With PBE0-D3(BJ)//ωB97X-D3(BJ), we obtain for the reaction SnH₃(NCO)(g) + e⁻ → SnH₃(g) + NCO⁺(g) + 2e⁻ (remark: not checked against measurements) a thermochemical threshold at 0 K of 15.55 eV. With r2SCAN-D4//ωB97X-D3(BJ), we obtain for SiHFCl⁺ formation from gas-phase SiHFClBr (e⁻ + SiHFClBr → SiHFCl⁺ + Br + 2e⁻) (remark: not checked against measurements) a thermochemical threshold at 0 K of 12.21 eV. With ωB97M-V//ωB97X-D3(BJ), we obtain for gas-phase dissociative attachment (e + TiCl₃(O₂CH) → O₂CH + TiCl₃⁻) (remark: not checked against measurements) a thermochemical threshold at 0 K of 1.64 eV. With B2GP-PLYP-D3(BJ)//ωB97X-D3(BJ), we obtain for IrBr₃⁺ formation from gas-phase IrClBr₃ (e⁻ + IrClBr₃ → IrBr₃⁺ + Cl + 2e⁻) (remark: not checked against measurements; a ground state's spin is unsure) a thermochemical threshold at 0 K of 11.30 eV. With r2SCAN-D4//ωB97X-D3(BJ), we obtain for the gas-phase dissociative electron attachment e⁻ + Ga(allyl)Me2 → Ga(allyl)Me + CH3⁻ (remark: not checked against measurements) a thermochemical threshold at 0 K of 3.05 eV. With ωB97M-V//ωB97X-D3(BJ), we obtain for the gas-phase dissociative electron attachment e⁻ + Ir(Me-amd)(C2H4) → Ir(Me-amd)⁻ (rearranged) + C2H4 (Me-amd: N,N'-dimethylacetamidinato) (remark: not checked against measurements; includes a large, rough spin-orbit shift) a thermochemical threshold at 0 K of 1.73 eV. Calculations on the gas-phase dissociative ionization e⁻ + SeI → Se + I⁺ + 2 e⁻ with CCSD(T)//ωB97X-D3(BJ) (remark: not checked against measurements) yield a thermochemical threshold at 0 K of 12.14 eV. With B2GP-PLYP-D3(BJ)//ωB97X-D3(BJ), we obtain for the electron-induced dipolar dissociation of gaseous SiCl₂(OH) into SiCl₂⁺ and OH⁻ (remark: not checked against measurements) a thermochemical threshold at 0 K of 11.34 eV. Calculations on the gas-phase ion-pair dissociation e⁻ + SnCl₂Br → SnClBr⁺ + Cl⁻ + e⁻ with B2GP-PLYP-D3(BJ)//ωB97X-D3(BJ) (remark: not checked against measurements) yield a thermochemical threshold at 0 K of 8.00 eV. With ωB97M-V//ωB97X-D3(BJ), we obtain for the gas-phase dissociative ionization e⁻ + W(SiMe3)F5 → WF5⁺ + SiMe3 + 2 e⁻ (remark: not checked against measurements) a thermochemical threshold at 0 K of 11.15 eV. With B2GP-PLYP-D3(BJ)//ωB97X-D3(BJ), we obtain for the gas-phase DEA reaction e⁻ + NI → N + I⁻ (remark: not checked against measurements) a thermochemical threshold at 0 K of -1.40 eV. With PBE0-D3(BJ)//ωB97X-D3(BJ), we obtain for the reaction Ta(SiH₃)Cl₄(g) + e⁻ → TaCl₄(g) + SiH₃⁺(g) + 2e⁻ (remark: not checked against measurements) a thermochemical threshold at 0 K of 10.11 eV. With ωB97M-V//ωB97X-D3(BJ), we obtain for the gas-phase ion-pair formation e⁻ + NbO(OMe)2 → NbO(OMe)⁺ + OCH3⁻ + e⁻ (remark: not checked against measurements) a thermochemical threshold at 0 K of 10.35 eV. With ωB97M-V//ωB97X-D3(BJ), we obtain for the gas-phase dissociative ionization e⁻ + TiCl(OEt) → TiCl⁺ + OEt + 2 e⁻ (remark: not checked against measurements; unsure, as CCSD(T) disagrees; a structure keeps a stray imaginary mode) a thermochemical threshold at 0 K of 11.64 eV. Calculations on the gas-phase dissociative electron attachment e⁻ + NEtMe2 → NMe2⁻ + C2H5 (parent molecule: ethyldimethylamine) with CCSD(T)//ωB97X-D3(BJ) (remark: not checked against measurements) yield a thermochemical threshold at 0 K of 2.80 eV. Calculations on the gas-phase electron-impact dissociative ionization CrOF₂ + e⁻ → F⁺ + CrOF + 2e⁻ with PBE0-D3(BJ)//ωB97X-D3(BJ) (remark: not checked against measurements) yield a thermochemical threshold at 0 K of 22.22 eV. With PBE0-D3(BJ)//ωB97X-D3(BJ), we obtain for RuH(PF₃)₂⁺ formation from gas-phase RuH₂(PF₃)₂ (e⁻ + RuH₂(PF₃)₂ → RuH(PF₃)₂⁺ + H + 2e⁻) (remark: not checked against measurements) a thermochemical threshold at 0 K of 9.99 eV. With B2GP-PLYP-D3(BJ)//ωB97X-D3(BJ), we obtain for the gas-phase dissociative ionization e⁻ + MoF2(OH) → MoF(OH)⁺ + F + 2 e⁻ (remark: not checked against measurements) a thermochemical threshold at 0 K of 13.29 eV. Calculations on the gas-phase dissociative electron attachment e⁻ + HNMe2 → CH2NHMe + H⁻ (parent molecule: dimethylamine) with B2GP-PLYP-D3(BJ)//ωB97X-D3(BJ) (remark: not checked against measurements) yield a thermochemical threshold at 0 K of 3.30 eV. Calculations on the gas-phase dissociative electron attachment e⁻ + PdO(OH) → Pd(OH) + O⁻ with PBE0-D3(BJ)//ωB97X-D3(BJ) (remark: not checked against measurements) yield a thermochemical threshold at 0 K of 1.47 eV. With B2GP-PLYP-D3(BJ)//ωB97X-D3(BJ), we obtain for the gas-phase dissociative ionization e⁻ + SnCl4(NMe3) → SnCl3(NMe3)⁺ + Cl + 2 e⁻ (remark: not checked against measurements) a thermochemical threshold at 0 K of 9.78 eV. Calculations on the gas-phase ion-pair dissociation e⁻ + CuCl(NH₃) → Cu(NH₃)⁺ + Cl⁻ + e⁻ with B2GP-PLYP-D3(BJ)//ωB97X-D3(BJ) (remark: not checked against measurements) yield a thermochemical threshold at 0 K of 7.24 eV. Calculations on the gas-phase dissociative electron attachment e⁻ + Ti(C5Me5)(OMe) → Ti(C5Me5) + OCH3⁻ with B2GP-PLYP-D3(BJ)//ωB97X-D3(BJ) (remark: not checked against measurements; a ground state's spin is unsure) yield a thermochemical threshold at 0 K of 3.60 eV. With CCSD(T)//ωB97X-D3(BJ), we obtain for the gas-phase dissociative electron attachment e⁻ + Al2Me6 → AlMe3⁻ + AlMe3 (remark: not checked against measurements) a thermochemical threshold at 0 K of 0.87 eV.